DFT results

Mg3TeSe2 (space group P-3m1); DD-r2SCANH with spin-orbit coupling; computed energy band gap: 1.48 eV
RbAgIn₂Zr₂F₁₆ (space group P1̄, #2), (001) slab; r2SCAN meta-GGA; valence band maximum below the vacuum level: 7.72 eV
intermetallic Pd₈Au₇In₃ (space group Cmmm, #65), (100) slab; r2SCAN meta-GGA (remark: on (100), next to Au); r2SCAN H₂(g) dissociative chemisorption barrier: 0.67 eV; r2SCAN energy of H₂ fragments coadsorbed on neighboring sites: 0.15 eV; r2SCAN transition-state energy for H₂ dissociation: 0.67 eV
nickel manganese oxide NiMn₂O₄ (space group P4₁22, #91); r2SCAN+U; shear elastic modulus: 58 GPa; tensile modulus: 158 GPa